Calculated properties

Compound & Space group & Method & Result \\
\hline
Ti$_{3}$Si$_{5}$C$_{8}$ & P3m1, no. 156 & DFT-PBEsol & single-crystal elastic constant C13 105.8 GPa; single-crystal elastic constant C33 366.2 GPa; single-crystal elastic constant C44 40.77 GPa; ν$_{H}$ 0.317; speed of sound (longitudinal, polycrystalline) 9.354 km/s; shear sound speed (polycrystalline) 4.846 km/s \\
SiBiSe$_{3}$ & P$\bar{3}$1m, no. 162 & rVV10 & single-crystal elastic constant C13 12.64 GPa; single-crystal elastic constant C33 32.43 GPa; single-crystal elastic constant C44 7.30 GPa; ν$_{H}$ 0.304 \\
CaSrOTe & P6$_{3}$mc, no. 186 & vdW-DF2 & single-crystal elastic constant C13 29.10 GPa; single-crystal elastic constant C33 66.79 GPa; single-crystal elastic constant C44 22.17 GPa; ν$_{H}$ 0.304; speed of sound (longitudinal, polycrystalline) 4.049 km/s; shear sound speed (polycrystalline) 2.150 km/s \\
In$_{2}$K$_{3}$Cl$_{5}$ & I4/mmm, no. 139 & DFT-PBEsol & single-crystal elastic constant C13 8.04 GPa; single-crystal elastic constant C33 45.66 GPa; single-crystal elastic constant C44 4.55 GPa; ν$_{H}$ 0.321; speed of sound (longitudinal, polycrystalline) 3.323 km/s; shear sound speed (polycrystalline) 1.708 km/s \\